DFT results

crystal, system, method, shortest bond from adsorbate Si to surface Ru [Å], shortest bond from adsorbate C to surface Ru [Å], shortest bond from adsorbate N to surface Ru [Å], shortest bond from adsorbate H to surface Ru [Å]
SiH3(NEt2) adsorbed on bare Ru(0001), "coverage 0.99 per nm², reacted: split into SiC4H10N (on Ru) and 3 × H (on Ru), 2 Si-H and 1 C-H bonds opened", r²SCAN+rVV10, 2.34, 2.16, 2.22, 1.80